crystal  system  method  remark  trap energy ET − EV for the +1/-1 transition, with EV of 4H-SiC [eV]
interstitial H near the interface of SiO2 with the polar 4H-SiC faces, (0001) and (000-1)  1.5 Å into the amorphous SiO2 from interface 2, the C face, (000-1), of 4H-SiC against SiO2, bonded to 2 O at charge +1, bonded to 1 O at charge -1  HISS  one site in one model; includes a wider rearrangement of the stack; the H stays a proton, with its electrons on the stack's own atoms; not converged with the cell's size; its depth differs with its charge; the same calculation in HSE06 missed its lab check  2.12